First-principles data

Within rev-vdW-DF2//r2SCAN+rVV10, H2 adsorbed on amorphous Si3N4 with 4.3 NH2 and 4.3 NH per nm², carrying the product of N-H* + Ru(EtCp)2 → N-Ru(EtCp)* + EtCpH (slab cell with a surface area of 1.16 nm²) (remark: not checked against measurements; one patch of a glass that a learned potential made; the precursor's own reaction is doubtful; the slab has a lower form) is found to have a molecular adsorption energy (negative if bound) of -0.09 eV. the nitrogen-on-oxygen substitutional defect in InGaZnO₄ (amorphous, low density, 5.53 g/cm³) (mean of the values at the individual sites) was studied in r2SCAN (remark: a learned potential made the glass; not checked against measurements, and a related check on crystals missed), where its transition level above valence band (+1/-1) equals 0.66 eV. Within r2SCAN with HSE06 band edges, Be on Zr's site in monoclinic ZrO2 (space group P21/c) (remark: the host's gap may be too narrow; the carriers probably lie mostly on the host's atoms) is found to have a transition level above valence band (+2/+1) of 0.81 eV and a transition level below conduction band (+2/+1) of 4.39 eV. Within r2SCAN, H_O (one H on an O site) in amorphous In-Ga-Zn oxide with In:Ga:Zn = 4:2:3 (charge: +1, H–In bonds: 1.86 Å and 2.05 Å, nearest O to H: 2.52 Å) (remark: a learned potential made the glass; this method's wavenumbers just missed their lab check) is found to have a highest harmonic wavenumber of H of 1459 cm-1 and a Bader charge of H of -0.47 e. the gas-phase ion-pair formation e⁻ + Ga(tBu) → Ga⁺ + tBu⁻ + e⁻ was studied in CCSD(T)//ωB97X-D3(BJ) (remark: not checked against measurements), where its thermochemical threshold energy at 0 K equals 8.22 eV. Within transition-state theory on r2SCAN+rVV10 (no better than guessing on published processes), the initial uptake of tricarbonyl(trimethylenemethane)ruthenium after the inhibitor hexafluoroacetylacetone (enol) (100 Pa; a full layer wherever it stays) on adsorbate-free TiN(100) paired with non-crystalline SiO₂ bearing 4.1 OH per square nanometre (precursor pressure of 10 Pa) (remark: this method missed its lab check on sticking probabilities; first steps on ideal surfaces, not a film's selectivity; one patch of a glass that a learned potential made; the reference surface relaxed to a lower form; the slab has a lower form; this approach missed its lab check on selectivity; uptake on TiN(100) may be too low) is found to have a log10 of the uptake rate on TiN(100) over that on SiO2 (150 °C) of -37.4. The reaction Ru(PhEt)(Et-chd) → Ru(PhEt)* + Et-chd (Ru(PhEt)(Et-chd) = (1-ethyl-1,4-cyclohexadiene)(ethylbenzene)ruthenium) at a full inhibitor layer of butylphosphonic acid (bound by BuPO3H2 + OH* → PC4H10O3* + H2O; 3.4 per nm²), less one molecule per cell, on amorphous SiO₂ with 4.1 OH/nm² (slab cell with a surface area of 1.45 nm²) was studied in rev-vdW-DF2//r2SCAN+rVV10 (remark: not checked against measurements; from a constrained structure, not a true saddle; one patch of a glass that a learned potential made; the constraint may raise the top; the slab has a lower form; the true top may be higher), where its transition-state energy (relative to the separated reactants) equals 2.53 eV, its activation barrier (from the adsorbed state) equals 3.43 eV and its shift of the transition-state energy by the inhibitor (inhibited less uninhibited surface, each at its best site) equals 2.13 eV. Within PBEsol (partly with r2SCAN force constants) + T-matrix and Boltzmann transport, the point defect Naᵢ in 4H-silicon carbide (4H phase, 1 × 10^20 cm^-3 of defects with charge +1, ignoring phonon scattering by free carriers) (remark: the same calculation in r2SCAN missed its lab check on dopants that give free carriers; the defect's scattering is probably a little low; from a small supercell, whose images affect the defect strongly) is found to have a lattice thermal conductivity at 300 K (perpendicular to c) of 296 W/(m K) and a lattice thermal conductivity at 300 K (along c) of 257 W/(m K). The point defect Y_{Ga} in cubic gallium(III) arsenide (electrically neutral, 1x10^20 defects/cc) was studied in PBEsol (partly with r2SCAN force constants) + T-matrix and Boltzmann transport (remark: the same calculation in r2SCAN missed its lab check; from a small supercell, whose images affect the defect strongly), where its lattice thermal conductivity at 300 K (with only the defect's mass change) equals 34.8 W/(m K) and its lattice thermal conductivity at 300 K (with only the defect's force-constant change) equals 17.9 W/(m K). The reaction H(g) → H(surface) on Si(111), with one H on each top Si atom, after adsorbing 10.4 H per nm² (1.15 nm² cell) was studied in RPBE//r2SCAN+rVV10 (remark: r2SCAN+rVV10 missed its lab check on metals; a rebuilt layer, which a real surface needn't reach), where its mean reaction energy (from zero up to this coverage) equals -2.19 eV. An O atom (bonded to 3 In and 1 Zn; 3.59 Å from the defect) at an O vacancy (charge 0; the missing O was bonded to 1 In and 2 Zn; nearest metals In at 1.7 Å, Zn at 1.7 Å, Zn at 2.6 Å, In at 3.5 Å and In at 3.6 Å) in amorphous indium zinc oxide with an atomic In:Zn ratio of 5:1 was studied in LAK on r2SCAN geometries (remark: such values missed their lab check; a learned potential made the glass; the sign means little, as η is near 1), where its quadrupole coupling C_Q of ¹⁷O equals -1.85 MHz. A C atom (in C5H9O2; bonded to 4 C) of reacted tBuCOOH (split into C5H9O2 (on Ti) and H (on Ti)) on bare TiN(100) (coverage 0.86 per nm²) was studied in r2SCAN ΔSCF on r2SCAN+rVV10 geometries (remark: its lab check passed, but had no case like this; other products may be lower; the hole is probably overscreened in this small cell; a charge-transfer final state, so the main line may lie higher), where its core-level C 1s binding energy (from the Fermi level, calibrated to one measured line) equals 286.24 eV.